DFT results

Calculations on AlNiCu intermetallic [P3m1] with SevenNet-0 (machine-learned potential) yield a shear modulus (Hill average) of 43.85 GPa, a Young's modulus (Hill average) of 119.6 GPa, an elastic constant C11 of 202.7 GPa, an elastic constant C12 of 110.2 GPa, an elastic constant C13 of 108.8 GPa and an elastic constant C33 of 265.0 GPa.

Calculations on Al$_{2}$NP [P3m1] with PET-OMat-S (machine-learned potential) yield a shear modulus (Hill average) of 58.82 GPa, a Young's modulus (Hill average) of 150.4 GPa, an elastic constant C11 of 182.3 GPa, an elastic constant C12 of 61.65 GPa, an elastic constant C13 of 76.60 GPa and an elastic constant C33 of 239.5 GPa.